{"formula": "O-covered Mo(110) (0.50 ML, threefold sites, 2×1)", "case": "surface Mo atom (bonded to 2 O, H and 10 Mo; 1.1 Å below the adsorbate-free surface's top heavy atom) beside reacted HBr (split into Br (on Mo) and H (on Mo)), adsorbate coverage of 0.89 per nm²", "xc": "r2SCAN on r2SCAN+rVV10 geometries", "remark": "other products may be lower", "ground-state Bader charge of Mo [e]": 0.74, "Bader atomic charge q(Mo) in the core-hole final state, hole charge counted [e]": 0.27}